compound	system	functional	remark	molecular adsorption energy (negative if bound) [eV]
chlorinated monoclinic HfO2(-111), with 2.3 terminal Cl and 6.9 bridging Cl per nm²	tetrakis(ethylmethylamido)hafnium adsorbed, 1.31 nm² cell	optB88-vdW//r2SCAN+rVV10	not checked against measurements; includes the strain of a crowded layer	-1.05
bare TiN(100) slab	tricarbonyl(1,3-cyclohexadiene)ruthenium adsorbed on a full inhibitor layer of 3-hexyne (bound by hexyne → C6H9* + ½ H2; 2.8 per nm²), less one molecule per cell,, 1.78 nm² periodic slab model	rev-vdW-DF2//r2SCAN+rVV10	not checked against measurements	-0.72